[r2SCAN+rVV10] Na-substituted SrTiO3 perovskite (2 Na replacing Sr, 1 O vacancy, 8-f.u. cell), most stable configuration found, fully relaxed cell, P1 symmetry (remark: not checked against measurements; its symmetry isn't settled): average bond length d_av of Sr = 2.704 Å, minimum bond length around Sr = 2.565 Å, Sr-site ECoN = 10.9, max. Sr displacement from ideal site = 0.13 Å, average bond length d_av of Na = 2.728 Å, minimum bond length around Na = 2.543 Å